Calculated properties

r2SCAN gives the (0001) surface of D019 WIr3 [P63/mmc] (4.4 Å film) (remark: doubtful) a density of states within about 0.2 eV of the Fermi energy of 1.129 states/eV per atom.

r2SCAN predicts that a neutral Se vacancy in a sheet of GaSe (36-atom cell) has an electron affinity (EA) of 4.59 eV.